Computed values

PET-OMat-S (machine-learned potential) predicts that Mo₂TiSi₂C₅ [P3m1, no. 156] has a bulk modulus B of 187 GPa.
PET-MAD-S 1.6+D3(BJ) (machine-learned potential) gives Cs₂SnBr₄I₂ [I4/mmm, no. 139] (on the lattice of Cs2SnCl4I2) a bulk modulus B of 23 GPa.
r²SCAN predicts that Au₃Ag [I4/mmm, no. 139] has a bulk modulus B of 140 GPa.
r²SCAN predicts that CuGa₃As₂Se₂ [P-4m2, no. 115] has a bulk modulus B of 71 GPa.
MACE-MPA-0 (machine-learned potential) predicts that WTi₂O₆ [C2, no. 5] (remark: doubtful: it relaxed to a cell whose proportions differ from the given one's by over 8%) has a bulk modulus B of 44 GPa.
PET-OMat-S (machine-learned potential) predicts that Pb₄MgS₂Se₃ [R-3m, no. 166] has a bulk modulus B of 50 GPa.
PET-OMat-S (machine-learned potential) predicts that Mg₆Zn₄Se₂TeS₇ [Pm, no. 6] has a bulk modulus B of 52 GPa.
SevenNet-0 (machine-learned potential) predicts that Cu4CoAl5 [P4/mmm] (remark: doubtful: it relaxed to a cell whose proportions differ from the given one's by over 8%) has a bulk modulus B of 124 GPa.